Calculated properties

Q: What does r²SCAN molecular dynamics give for a recoiling N atom in AlN in P63mc (wurtzite structure, bonded to 4 Al, 192-atom cell at 0 K, kicked along [-1 0.57 0.43 0.55], 33° from pointing at a bonded neighbour, on a line that passes 1.0 Å from the Al atom 1.6 Å ahead, one trajectory after a recoil of 20.6 eV)?
A: The number of surviving Al vacancies is 0.00, the number of surviving N vacancies is 1, the residual misplaced atom count (interstitial, shifted or anti-site) is 2, the number of replacement atoms (excluding antisites) is 0.00 and the final displacement of the primary knock-on atom is 4.4 Å.